PET-OMat-S (machine-learned potential) predicts that a Sb_{Te} center (site 1 of 2) in rhombohedral ScInTe2 (space group R3m) (1 in 14) has a substitution energy E_sub of 1.27 eV.

TM gives tetragonal ScMnPt2(100) (space group I4/mmm) (4.1 Å film) an E_vac − EF of 4.09 eV.

DFT-PBEsol predicts that tetragonal Sc3Ir2Zn(101) (space group P4/mmm) (6.1 Å film) has a surface energy σ of 2.10 J/m^2.

DFT-PBEsol gives monoclinic CaTa2NbO8 (space group Cm) a heat of formation of -2.83 eV/atom.

DFT (LDA) gives PbCd3Se2S2 (space group Cm) an average volume per atom of 26.3 Å^3/atom.

SOGGA predicts that the (100) surface of MgNi5 (space group Cmmm) (10.7 Å film) (remark: doubtful: it includes the strain energy of another functional's geometry) has a surface energy σ of 2.30 J/m^2.

HISS gives the (100) surface of LaRhAsF (space group P4/nmm) (12.0 Å film) an E_vac − EF of 3.42 eV.

DFT-r2SCAN predicts that a (100) thin film of Rh3Pt7 (about 14 Å thick ({110} on the underlying cubic axes), with Ru for the outermost Pt) (remark: doubtful) has an E_vac − EF of 4.39 eV.

DFT-HSE06 gives an O_{N} center in monoclinic Sc4N2Se3 (space group C2/m) (1 in 6) a substitution energy E_sub of -2.67 eV.

DFT-r2SCAN predicts that fluorite-type AuIn2 (remark: doubtful) has an average DOS within approximately ±0.4 eV of the Fermi level of 0.299 states/eV per atom.

DFT-HSE06 predicts that a C_{N} center (site 2 of 4) in tetragonal Sc6AlN7 (space group I4/mmm) (7.14% C) has a calculated E_gap (HOMO-LUMO) of 0.000 eV.

HISS gives the (001) surface of CoVO4 (space group C2/m) (17.8 Å film) an electron affinity of 5.02 eV.